[DFT (PBEsol)] (101)-oriented alpha-cristobalite SiO₂ with 4.9 Q3 Si-OH surface sites per nm², band of the torsion of OH bonded to Mo (mixed with the bend of OH bonded to Mo; the higher in wavenumber of 2 such; one mode per cell) at the reacting site after the step O-MoCl3(OH)* + H2O → O-MoCl2(OH)2* + HCl (earlier: MoCl5 binds at O-H and loses Cl as HCl, then H2O replaces the grafted group's Cl with OH, releasing HCl), slab model with a cell area of 1.6 nm² (remark: not checked against measurements; the product may have lower forms; less sure, as it couples to atoms that were held): infrared intensity (per cell, field normal to the surface) = 29 km/mol